Computed values

According to r²SCAN+rVV10, polar orthorhombic (Pca2_1) HfO2, Gd on 12.5% of cation sites, Ge on 6.25% of cation sites, compensating O vacancies on 3.12% of O sites (fully relaxed, one Hf26Gd4Ge2O62 special quasirandom structure (SQS), single-domain, x_1 along the long axis and x_3 along P, with P referenced to fluorite) (remark: not checked against measurements) has an elastic stiffness constant C44 of 68 GPa, an elastic stiffness constant C55 of 64 GPa and an elastic stiffness constant C66 of 94 GPa.

At the DFT (r2SCAN) level, polar Pca2₁ Hf0.5Zr0.5O2 containing Mg on 6.25% of cation sites together with compensating O-site vacancies on 3.12% of O sites (ε_biax = 0%, (001) film, one Hf15Zr15Mg2O62 SQS, monodomain, axes: 1 long, 3 along P (P = 0 in fluorite)) (remark: not checked against measurements) shows an elastic stiffness constant C44 of 74 GPa, an elastic stiffness constant C55 of 73 GPa and an elastic stiffness constant C66 of 101 GPa.

At the DFT-LDA level, o-HfO2 (Pca2₁, polar) with 3.12% of O sites vacant and uncompensated (-2% biaxially strained single-domain (001) film, Hf32O62 cell, axes 1 and 3 along the long axis and the fluorite-referenced polarization, respectively) (remark: not checked against measurements) shows an elastic stiffness constant C44 of 98 GPa, an elastic stiffness constant C55 of 110 GPa and an elastic stiffness constant C66 of 159 GPa.

At the r²SCAN+rVV10 level, polar Pca2₁ HfO2 containing Sc on 12.5% of cation sites together with compensating O-site vacancies on 3.12% of O sites (ε_biax = +2%, (001) film, one Hf28Sc4O62 SQS, monodomain, axes: 1 long, 3 along P (P = 0 in fluorite)) (remark: not checked against measurements) shows an elastic stiffness constant C44 of 79 GPa, an elastic stiffness constant C55 of 62 GPa and an elastic stiffness constant C66 of 96 GPa.

According to DFT (r2SCAN), ZrO2:Ge (Pca2₁, Ge on 9.38% of cation sites) (fully relaxed, one Zr29Ge3O64 special quasirandom structure (SQS), single-domain, x_1 along the long axis and x_3 along P, with P referenced to fluorite) (remark: not checked against measurements; the polar phase is strongly distorted) has an elastic stiffness constant C44 of 65 GPa, an elastic stiffness constant C55 of 24 GPa and an elastic stiffness constant C66 of 80 GPa.

At the DFT-LDA level, polar Pca2₁ Hf0.5Zr0.5O2 containing Sr on 3.12% of cation sites together with compensating O-site vacancies on 1.56% of O sites (ε_biax = -3%, (111) film, one Zr16Hf15SrO63 SQS, monodomain, axes: 1 long, 3 along P (P = 0 in fluorite)) (remark: not checked against measurements) shows an elastic stiffness constant C44 of 89 GPa, an elastic stiffness constant C55 of 97 GPa and an elastic stiffness constant C66 of 128 GPa.

According to DFT (r2SCAN), polar orthorhombic (Pca21) HfO2 with Gd on 6.25% of the cation sites, Ti on 3.12% of the cation sites and compensating vacancies on 1.56% of the O sites (stress-free, one quasi-random Hf29Gd2TiO63 cell, single domain, axis 1 the long one and 3 along the polarization as counted from fluorite) (remark: not checked against measurements) has an elastic stiffness constant C44 of 86 GPa, an elastic stiffness constant C55 of 75 GPa and an elastic stiffness constant C66 of 118 GPa.

According to r²SCAN+rVV10, o-ZrO2 (Pca2₁, polar) with 3.12% of O sites vacant and uncompensated (0% biaxially strained single-domain (001) film, Zr32O62 cell, axes 1 and 3 along the long axis and the fluorite-referenced polarization, respectively) (remark: not checked against measurements) has an elastic stiffness constant C44 of 87 GPa, an elastic stiffness constant C55 of 90 GPa and an elastic stiffness constant C66 of 127 GPa.